Computed values

An ordered monolayer of the thiol C18H38S (R-SH → RS* + ½ H2, R = octadecyl) on pristine Mo(110) (Γ = 4.09 molecules nm⁻², 2/cell) was studied in BEEF-vdW on rev-vdW-DF2 geometries (remark: not checked against measurements), where its per-molecule reaction energy ΔEr (from the uncoated surface and gaseous reactant, ΔEr < 0 favorable) equals -3.39 eV and its Φ_bare equals 4.80 eV.
An ordered monolayer of the thiol C4H10S (R-SH → RS* + H*, R = butyl, H* on a surface anion) on bare anatase TiO2(101) (2.58 molecules per nm², 1 per cell) was studied in rev-vdW-DF2 (remark: not checked against measurements; protons moved, so the layer isn't quite the equation's product), where its per-molecule reaction energy ΔEr (from the uncoated surface and gaseous reactant, ΔEr < 0 favorable) equals -1.10 eV and its areal reaction energy ΔE/A (uncoated surface and gas as reference, ΔE < 0 favorable) equals -2.9 eV/nm².
An ordered monolayer of the phosphonic acid C11H25O4P (R-PO(OH)2 → RPO3H* + H*, R = 11-hydroxyundecyl, H* on a surface anion) on bare m-HfO₂(001) surface (Γ = 3.79 molecules nm⁻², 1/cell) was studied in optB88-vdW on rev-vdW-DF2 geometries (remark: not checked against measurements; includes a rearrangement of the surface), where its per-molecule reaction energy ΔEr (from the uncoated surface and gaseous reactant, ΔEr < 0 favorable) equals -4.89 eV.
An ordered monolayer of the carboxylic acid C5H10O2 (R-COOH → RCOO* + ½ H2, R = butyl) on pristine Co(0001) (Γ = 5.44 molecules nm⁻², 2/cell) was studied in optB88-vdW on rev-vdW-DF2 geometries (remark: not checked against measurements), where its per-molecule reaction energy ΔEr (from the uncoated surface and gaseous reactant, ΔEr < 0 favorable) equals -1.49 eV.
Within optB88-vdW on rev-vdW-DF2 geometries, an ordered monolayer of the phosphonic acid C8H19O3P (R-PO(OH)2 → RPO3H* + ½ H2, R = octyl) on bare TiN(100) (3.74 molecules per nm², 1 per cell) (remark: not checked against measurements) is found to have a per-molecule reaction energy ΔEr (from the uncoated surface and gaseous reactant, ΔEr < 0 favorable) of -4.10 eV.
Within BEEF-vdW on rev-vdW-DF2 geometries, an ordered monolayer of the alkyne C8H6 (R-C≡CH → RCC* + ½ H2, R = phenyl) on bare W(110) (4.72 molecules per nm², 2 per cell) (remark: not checked against measurements) is found to have a per-molecule reaction energy ΔEr (from the uncoated surface and gaseous reactant, ΔEr < 0 favorable) of -3.41 eV and a Φ_bare of 5.05 eV.
Within optB88-vdW on rev-vdW-DF2 geometries, an ordered monolayer of the phosphonic acid C8H19O3P (R-PO(OH)2 → RPO3H* + H*, R = octyl, H* on a surface anion) on bare m-WO₃(001) surface (Γ = 1.84 molecules nm⁻², 1/cell) (remark: not checked against measurements; protons moved, so the layer isn't quite the equation's product) is found to have a per-molecule reaction energy ΔEr (from the uncoated surface and gaseous reactant, ΔEr < 0 favorable) of -2.91 eV.
Within r²SCAN+rVV10 on rev-vdW-DF2 geometries, an ordered monolayer of the thiol C8H18S (R-SH → RS* + H*, R = octyl, H* on a surface anion) on bare wurtzite ZnO(10-10) (3.98 molecules per nm², 2 per cell) (remark: not checked against measurements) is found to have a per-molecule reaction energy ΔEr (from the uncoated surface and gaseous reactant, ΔEr < 0 favorable) of -2.57 eV.
An ordered monolayer of the carboxylic acid C9H18O2 (R-COOH → RCOO* + H*, R = octyl, H* on a surface anion) on bare monoclinic ZrO2(-111) (4.51 molecules per nm², 2 per cell) was studied in BEEF-vdW on rev-vdW-DF2 geometries (remark: not checked against measurements), where its per-molecule reaction energy ΔEr (from the uncoated surface and gaseous reactant, ΔEr < 0 favorable) equals -1.92 eV.
Within BEEF-vdW on rev-vdW-DF2 geometries, an ordered monolayer of the sulfonic acid C6H6O3S (R-SO3H → RSO3* + H*, R = phenyl, H* on a surface anion) on bare α-Al2O3(0001) (5.11 molecules per nm², 2 per cell) (remark: not checked against measurements; includes a rearrangement of the surface) is found to have a per-molecule reaction energy ΔEr (from the uncoated surface and gaseous reactant, ΔEr < 0 favorable) of -2.06 eV.
Within r²SCAN+rVV10 on rev-vdW-DF2 geometries, an ordered monolayer of the phosphonic acid C12H27O3P (R-PO(OH)2 → RPO3* + H2, R = dodecyl) on pristine Ta(110) (Γ = 4.35 molecules nm⁻², 1/cell) (remark: not checked against measurements) is found to have a per-molecule reaction energy ΔEr (from the uncoated surface and gaseous reactant, ΔEr < 0 favorable) of -5.04 eV and a Φ_bare of 5.01 eV.
Within BEEF-vdW on rev-vdW-DF2 geometries, an ordered monolayer of the alkene C4H8 (Si-H* + R-CH=CH2 → Si-CH2CH2R*, R = ethyl) on (111)-oriented silicon passivated with one hydrogen atom on each topmost atom (Γ = 3.91 molecules nm⁻², 2/cell) (remark: not checked against measurements) is found to have a per-molecule reaction energy ΔEr (from the uncoated surface and gaseous reactant, ΔEr < 0 favorable) of -1.27 eV.